We ran r²SCAN on decohesion at a (001) layer of palladium atoms substituting for molybdenum in tetragonal molybdenum disilicide (MoSi2) (space group I4/mmm, tetragonal) (C11b structure, 2.44 Pd per nm² or 1 per 4 primitive cells of the plane, neutral cell, cut between atomic planes 1.33 Å apart, with Si outermost on both sides) (remark: not checked against measurements; may depend on the slab's thickness) and found that its segregation energy per Pd atom from the bulk to the relaxed fracture surface (negative for an embrittler) is -2.00 eV, its change in relaxed work of separation ΔW_sep/W_sep,0 relative to the pure crystal is -15.9 % and its relaxed W_sep (total for the two surfaces) is 4.14 J m-2.